* amorphous SiO2 with 4.1 OH/nm², reaction O-H* + TiI4 → O-TiI3* + HI, 1.45 nm² cell, gas at 10 Pa: transition-state theory on optB88-vdW//r2SCAN+rVV10 (remark: not checked against measurements; one patch of a glass that a learned potential made; the slab has a lower form) Ea,des of the gaseous product at 250 °C (Arrhenius) 0.23 eV, base-10 logarithm of the product desorption rate constant in s⁻¹ at 250 °C 12.0
* a-Si3N4 slab terminated by NH2 (4.3 nm⁻²) and NH (4.3 nm⁻²), reaction [C6H4N3]* + HfCl4 → Cl* + [C6H4N3]HfCl3 at a full inhibitor layer of benzotriazole (bound by benzotriazole + NH2* → C6H4N3* + NH3; 3.4 per nm²), less one molecule per cell,, 1.16 nm² cell, gas at 10 Pa: transition-state theory on rev-vdW-DF2//r2SCAN+rVV10 (remark: not checked against measurements; its edge-sharing tetrahedra may be unusually reactive; one patch of a glass that a learned potential made; the slab has a lower form; with estimated vibrations) Ea,des of the gaseous product at 250 °C (Arrhenius) 1.00 eV, base-10 logarithm of the product desorption rate constant in s⁻¹ at 250 °C 10.7